Simulation summary

* CH2 adsorbed on hydroxylated monoclinic ZrO2(-111) with 4.5 × 10¹⁴ bridging OH per cm², coverage 0.75 per nm², intact: HSE06-D3//r²SCAN+rVV10 (remark: not checked against measurements) adsorption energy, defined as E(adsorbate/surface) − E(surface) − E(free adsorbate) -2.78 eV
* SiH3(NEt2) adsorbed on α-cristobalite SiO2(101) with 4.9 single silanols per nm², coverage 0.61 per nm², intact: rev-vdW-DF2//r²SCAN+rVV10 (remark: the same calculation in r2SCAN+rVV10 missed its lab check) adsorption energy, defined as E(adsorbate/surface) − E(surface) − E(free adsorbate) -0.80 eV
* adsorbed Al(C2H5)2Cl on Al/Rh-terminated RhAl(110): r²SCAN+rVV10//rev-vdW-DF2 (remark: the same calculation in rev-vdW-DF2 missed its lab check on binding energies) harmonic Gibbs free energy of adsorption at 10 Pa and 200 °C -0.60 eV, harmonic Gibbs free energy of adsorption at 10 Pa and 300 °C -0.31 eV, harmonic Gibbs free energy of adsorption at 10 Pa and 400 °C -0.01 eV
* pristine Ir(111), N atom (in C2H6N; bonded to 2 C, and to 2 Ir of the surface) of the adsorbed product of the step Hf(NMe2)4 → Hf(NMe2)3* + NMe2*, coverage 0.98 per nm²: RPBE ΔSCF on r²SCAN+rVV10 geometries (remark: its lab check passed, but had no case like this; the product may have lower forms) N 1s XPS peak position on a Fermi-referenced binding-energy scale calibrated with one measured line 398.73 eV